Simulation summary

Ir₂Sc₄Si (space group R3̄m, no. 166), (101̄1) facet, 15.4 Å thick film
functional: v2-sregTM
work function Φ: 3.12 eV